Calculations on GeIrMoSi [Pmm2] (P = 3 GPa) with LAK yield an electronic DOS in a window of about ±0.4 eV centered on the Fermi energy of 0.482 states/eV per atom.